Computed values

We ran detailed balance with unit sticking on RPBE//rev-vdW-DF2 on RuO4 on the (10-15) surface of ruthenium (remark: the same calculation in rev-vdW-DF2 missed its lab check on binding energies) and found that its log10 of the rate constant for desorption in s⁻¹ at 200 °C is -31.9, its log10 of the rate constant for desorption in s⁻¹ at 300 °C is -23.3 and its log10 of the rate constant for desorption in s⁻¹ at 400 °C is -17.4.
We ran detailed balance with unit sticking on RPBE//rev-vdW-DF2 on AlH2Br on the (110) surface of molybdenum (remark: the same calculation in rev-vdW-DF2 missed its lab check on binding energies; some starts fell apart, so it may be short-lived) and found that its log10 of the rate constant for desorption in s⁻¹ at 200 °C is -10.1, its log10 of the rate constant for desorption in s⁻¹ at 300 °C is -5.4 and its log10 of the rate constant for desorption in s⁻¹ at 400 °C is -2.2.
When WOCl2 on the (110) surface of tungsten is calculated with detailed balance with unit sticking on r2SCAN+rVV10//rev-vdW-DF2 (remark: the same calculation in rev-vdW-DF2 missed its lab check on binding energies; may be bound too weakly, as this method favours another spin; some starts fell apart, so it may be short-lived), the log10 of the rate constant for desorption in s⁻¹ at 200 °C is -39.3, the log10 of the rate constant for desorption in s⁻¹ at 300 °C is -29.2 and the log10 of the rate constant for desorption in s⁻¹ at 400 °C is -22.2.
We ran detailed balance with unit sticking on RPBE//rev-vdW-DF2 on ZnF2 adsorbed on Ir(111) (remark: the same calculation in rev-vdW-DF2 missed its lab check on binding energies) and found that its log10 of the rate constant for desorption in s⁻¹ at 200 °C is 7.9, its log10 of the rate constant for desorption in s⁻¹ at 300 °C is 9.0 and its log10 of the rate constant for desorption in s⁻¹ at 400 °C is 9.8.
We ran detailed balance with unit sticking on r2SCAN+rVV10//rev-vdW-DF2 on AlH2(EtCp) adsorbed on Al/Ir-terminated IrAl(110) (remark: the same calculation in rev-vdW-DF2 missed its lab check on binding energies; a bond is so stretched that an adsorbate may be little more than its pieces; a pose with a barely broken bond is lower; some starts fell apart, so it may be short-lived) and found that its log10 of the rate constant for desorption in s⁻¹ at 200 °C is -22.1, its log10 of the rate constant for desorption in s⁻¹ at 300 °C is -15.1 and its log10 of the rate constant for desorption in s⁻¹ at 400 °C is -10.2.
When cyclo[CH2CH2CH2CH2CH2] adsorbed on Si-terminated tetragonal MoSi2(112) is calculated with detailed balance with unit sticking on r2SCAN+rVV10//rev-vdW-DF2 (remark: the same calculation in rev-vdW-DF2 missed its lab check on binding energies), the log10 of the rate constant for desorption in s⁻¹ at 200 °C is 11.5, the log10 of the rate constant for desorption in s⁻¹ at 300 °C is 12.2 and the log10 of the rate constant for desorption in s⁻¹ at 400 °C is 12.6.
When SiF2 on the silicon-terminated (021) surface of C49-phase TiSi2 (lattice parameters a < c < b) is calculated with detailed balance with unit sticking on rev-vdW-DF2 (remark: this method missed its lab check on binding energies), the log10 of the rate constant for desorption in s⁻¹ at 200 °C is -2.5, the log10 of the rate constant for desorption in s⁻¹ at 300 °C is 0.8 and the log10 of the rate constant for desorption in s⁻¹ at 400 °C is 3.1.
When AlCp adsorbed on Al-terminated γ-TiAl(110) is calculated with detailed balance with unit sticking on rev-vdW-DF2 (remark: this method missed its lab check on binding energies), the log10 of the rate constant for desorption in s⁻¹ at 200 °C is -4.6, the log10 of the rate constant for desorption in s⁻¹ at 300 °C is -1.1 and the log10 of the rate constant for desorption in s⁻¹ at 400 °C is 1.4.
When SiCl2 adspecies on the Si termination of CoSi2(111) is calculated with detailed balance with unit sticking on r2SCAN+rVV10//rev-vdW-DF2 (remark: the same calculation in rev-vdW-DF2 missed its lab check on binding energies), the log10 of the rate constant for desorption in s⁻¹ at 200 °C is -11.4, the log10 of the rate constant for desorption in s⁻¹ at 300 °C is -6.5 and the log10 of the rate constant for desorption in s⁻¹ at 400 °C is -3.1.
When iPr-dad adsorbed on Al/Ni-terminated NiAl(110) (iPr-dad: 1,4-diisopropyl-1,4-diazabutadiene) is calculated with detailed balance with unit sticking on r2SCAN+rVV10//rev-vdW-DF2 (remark: the same calculation in rev-vdW-DF2 missed its lab check on binding energies), the log10 of the rate constant for desorption in s⁻¹ at 200 °C is -5.8, the log10 of the rate constant for desorption in s⁻¹ at 300 °C is -1.4 and the log10 of the rate constant for desorption in s⁻¹ at 400 °C is 1.6.
When Si2H6 adsorbed on the Ni/Si-terminated NiSi(111) surface is calculated with detailed balance with unit sticking on r2SCAN+rVV10//rev-vdW-DF2 (remark: the same calculation in rev-vdW-DF2 missed its lab check on binding energies; some starts fell apart, so it may be short-lived), the log10 of the rate constant for desorption in s⁻¹ at 200 °C is 10.6, the log10 of the rate constant for desorption in s⁻¹ at 300 °C is 11.6 and the log10 of the rate constant for desorption in s⁻¹ at 400 °C is 12.3.
When SiCl3CH2CHCH2* on Si-terminated IrSi(011) (setting with b < a < c) is calculated with detailed balance with unit sticking on r2SCAN+rVV10//rev-vdW-DF2 (remark: the same calculation in rev-vdW-DF2 missed its lab check on binding energies), the log10 of the rate constant for desorption in s⁻¹ at 200 °C is 2.8, the log10 of the rate constant for desorption in s⁻¹ at 300 °C is 5.7 and the log10 of the rate constant for desorption in s⁻¹ at 400 °C is 7.6.
We ran detailed balance with unit sticking on r2SCAN+rVV10//rev-vdW-DF2 on CH3CCH on the (111) surface of rhodium (remark: the same calculation in rev-vdW-DF2 missed its lab check on binding energies; the slab's lower magnetic state isn't used) and found that its log10 of the rate constant for desorption in s⁻¹ at 200 °C is -15.5, its log10 of the rate constant for desorption in s⁻¹ at 300 °C is -9.8 and its log10 of the rate constant for desorption in s⁻¹ at 400 °C is -5.8.
When SiClF3* on Si-terminated PtSi(011) (setting with b < a < c) is calculated with detailed balance with unit sticking on rev-vdW-DF2 (remark: this method missed its lab check on binding energies), the log10 of the rate constant for desorption in s⁻¹ at 200 °C is 13.4, the log10 of the rate constant for desorption in s⁻¹ at 300 °C is 13.7 and the log10 of the rate constant for desorption in s⁻¹ at 400 °C is 13.8.
We ran detailed balance with unit sticking on r2SCAN+rVV10//rev-vdW-DF2 on Co(acac)3 adsorbed on Co/Si-terminated CoSi(100) (acac: acetylacetonate) (remark: the same calculation in rev-vdW-DF2 missed its lab check on binding energies; the slab's lower magnetic state isn't used) and found that its log10 of the rate constant for desorption in s⁻¹ at 200 °C is -5.9, its log10 of the rate constant for desorption in s⁻¹ at 300 °C is -1.1 and its log10 of the rate constant for desorption in s⁻¹ at 400 °C is 2.2.
We ran detailed balance with unit sticking on optB88-vdW//rev-vdW-DF2 on C2H4 on the (0001) surface of cobalt (remark: the same calculation in rev-vdW-DF2 missed its lab check on binding energies) and found that its log10 of the rate constant for desorption in s⁻¹ at 200 °C is 5.7, its log10 of the rate constant for desorption in s⁻¹ at 300 °C is 7.6 and its log10 of the rate constant for desorption in s⁻¹ at 400 °C is 8.9.